Computed values

Q: What does r²SCAN+rVV10 give for the point defect Pt(Cd) in greenockite (cadmium monosulfide)?
A: The Bader charge of the Pt atom in charge state 0 is 0.33 e and the Bader charge of the Pt atom in charge state -1 is 0.06 e.

Q: What does DFT-r2SCAN give for the point defect Ptᵢ in cubic boron nitride?
A: The Bader charge of the Pt atom in charge state +2 is -0.34 e.

Task: estimate the r²SCAN+rVV10 result for interstitial Pt in stibnite Sb2S3 [Pnma].
Answer: Bader charge of the Pt atom in charge state +4 0.31 e, Bader charge of the Pt atom in charge state 0 -0.19 e and Bader charge of the Pt atom in charge state -2 -0.47 e

Q: What does DFT-r2SCAN give for the point defect Pt(Al) in ordered Ga₀.₇₅Al₀.₂₅P [P4̄3m, no. 215] (alloy with ordered site occupancies)?
A: The Bader charge of the Pt atom in charge state +2 is -0.24 e, the Bader charge of the Pt atom in charge state -2 is -0.42 e and the Bader charge of the Pt atom in charge state -3 is -0.55 e.